Calculated properties

[r²SCAN] SnAlSrH (#156), phosphorus replacing tin (PSn), on 1 of 9 sublattice sites (remark: doubtful): energy of substitution = -0.36 eV